Computed values

According to DFT (PBEsol), a (100)-oriented slab of CoSe2 (thickness ≈ 9 Å, S substituted for the outermost Se) has a density of electronic states g(E) within roughly 0.2 eV on either side of the Fermi level of 0.749 states/eV per atom.
According to optB86b-vdW, the (110) surface plane of Fe2MoV [P4/mmm, tetragonal] (d_slab = 7.7 Å) has a density of electronic states g(E) within roughly 0.2 eV on either side of the Fermi level of 1.095 states/eV per atom.
At the r2SCAN+SOC level, the (110) surface plane of Ti3W2Zn [P4/mmm, tetragonal] (d_slab = 9.0 Å) shows a density of electronic states g(E) within roughly 0.2 eV on either side of the Fermi level of 1.246 states/eV per atom.
According to r2SCAN+D3(BJ), the (010) surface plane of MoNTa [Cm, monoclinic] (d_slab = 7.3 Å) has a density of electronic states g(E) within roughly 0.2 eV on either side of the Fermi level of 0.560 states/eV per atom.
At the DFT (PBEsol) level, the (010) surface of HfTiGe4 [Amm2] (5.6 Å film) shows a density of electronic states g(E) within roughly 0.2 eV on either side of the Fermi level of 0.728 states/eV per atom.
At the r2SCAN meta-GGA level, Zr3Ta2C5 [C2/m] shows a density of electronic states g(E) within roughly 0.2 eV on either side of the Fermi level of 0.230 states/eV per atom.
According to r2SCAN+rVV10, C2V3 [Cmcm, orthorhombic] has a density of electronic states g(E) within roughly 0.2 eV on either side of the Fermi level of 0.451 states/eV per atom.
At the rev-vdW-DF2 level, the (11-20) surface of BaGa5 [P6/mmm] (9.1 Å film) (remark: doubtful) shows a density of electronic states g(E) within roughly 0.2 eV on either side of the Fermi level of 0.489 states/eV per atom.
At the BEEF-vdW level, the (100) surface plane of AlSi2Zr2 [Immm, orthorhombic] (d_slab = 5.8 Å) shows a density of electronic states g(E) within roughly 0.2 eV on either side of the Fermi level of 0.809 states/eV per atom.
According to HSE06 hybrid DFT, the (110) surface plane of CuNiPd [I4mm, tetragonal] (d_slab = 9.4 Å) (remark: doubtful: the cells may be in different spin or electronic states, so their differences needn't come from the stated change) has a density of electronic states g(E) within roughly 0.2 eV on either side of the Fermi level of 0.245 states/eV per atom, a degree of spin polarisation around E_F of -7.83 % and a maximum atom-resolved spin moment of 1.019 μ_B.
At the BLYP level, CNb2Sb [R-3m, rhombohedral] shows a density of electronic states g(E) within roughly 0.2 eV on either side of the Fermi level of 0.701 states/eV per atom and an average band velocity magnitude at E_F of 4.048 10⁵ m/s.
According to r2SCAN+SOC, the (11-20) surface plane of CGaTi2 MAX phase [P63/mmc, hexagonal] (d_slab = 6.1 Å) has a density of electronic states g(E) within roughly 0.2 eV on either side of the Fermi level of 0.685 states/eV per atom.